Simulation summary

crystal & symmetry & case & theory & unit-cell edge length a [angstrom] & cell parameter along the b axis [angstrom] & c-axis lattice parameter [angstrom] & mean dopant–neighbour distance over the 4 closest atoms [angstrom] & relative change in volume per atom [%] \\
\hline
magnesium cadmium selenide MgCd$_{2}$Se$_{3}$ & P2$_{1}$ & indium incorporated on the magnesium sublattice, sublattice concentration 1/4 & DFT-r2SCAN & 4.332 & 7.057 & 11.45 & 2.718 & 2.360 \\